Calculations on Bi substituting for Se (site 1 of 2) in Zn3S2Se (space group P3m1) (1 in 8) with DFT (PBE) yield an energy of substitution of 2.89 eV.

With DFT-LDA, we obtain for NaTl-type ZnLi a DOS within ~0.4 eV of E_F of 0.290 states/eV per atom.